We ran LAK on r2SCAN geometries on an O atom (bonded to 3 In and 1 Zn; to 2 In and 1 Zn without the defect; 2.65 Å from the defect) at an O vacancy holding two H (charge 0; as two H on metals; the missing O was bonded to 2 In and 1 Zn; nearest metals In at 2.0 Å, In at 2.4 Å, Zn at 3.2 Å, Ga at 3.3 Å and Ga at 3.6 Å) in amorphous InGaZnO₄ (remark: such values missed their lab check; a learned potential made the glass) and found that its ¹⁷O NMR quadrupolar coupling parameter C_Q is 2.14 MHz.